Simulation summary

r2SCAN predicts that GaNa5Ge2 [#11] has a bulk modulus of 22 GPa.
r2SCAN gives CdY2Ge2 [#127] a bulk modulus of 80 GPa.
r2SCAN gives Nb4Ca5O15 [#165] a bulk modulus of 151 GPa.
r2SCAN+rVV10 gives Sc10Sn3Sb3 [P-62m] a bulk modulus of 81 GPa.
r2SCAN+rVV10 gives PbAgTlAs2S5 [#2] a bulk modulus of 31 GPa.
r2SCAN predicts that ordered Ag2Te0.5Se2.5 [#1] has a bulk modulus of 14 GPa.
r2SCAN+rVV10 predicts that Mg3In2S6 [R3] has a bulk modulus of 39 GPa.
r2SCAN predicts that Ti2BiO6 [#162] has a bulk modulus of 162 GPa.
r2SCAN predicts that MnCo3B4 [Pm] has a bulk modulus of 269 GPa.
r2SCAN predicts that Pr2Ni2Sn [Immm] has a bulk modulus of 82 GPa.
r2SCAN predicts that Nb2Ba3O7 [#139] has a bulk modulus of 142 GPa.
r2SCAN+rVV10 predicts that BiAcLi [#129] has a bulk modulus of 41 GPa.
r2SCAN+rVV10 gives Zr5Ge2Te2 [#64] a bulk modulus of 112 GPa.
r2SCAN predicts that ordered W0.875Mo0.125 [#229] has a bulk modulus of 313 GPa.
r2SCAN+rVV10 predicts that Tl2BaSb [#123] has a bulk modulus of 34 GPa.
r2SCAN predicts that GaNi4Ge [#63] has a bulk modulus of 181 GPa.
r2SCAN predicts that Pd4CuGa [C2/m] has a bulk modulus of 173 GPa.
r2SCAN predicts that MoW2V3 [#164] has a bulk modulus of 252 GPa.
r2SCAN predicts that AgGeSiP3 [#8] has a bulk modulus of 86 GPa.
r2SCAN gives HgDy4 [#166] a bulk modulus of 41 GPa.
r2SCAN gives W4Ta [#166] a bulk modulus of 298 GPa.
r2SCAN predicts that Bi4Pr5Te [#87] has a bulk modulus of 55 GPa.
r2SCAN gives RbScO2 [P63/mmc] a bulk modulus of 106 GPa.
r2SCAN+rVV10 gives Ti4SiC2 [#63] a bulk modulus of 192 GPa.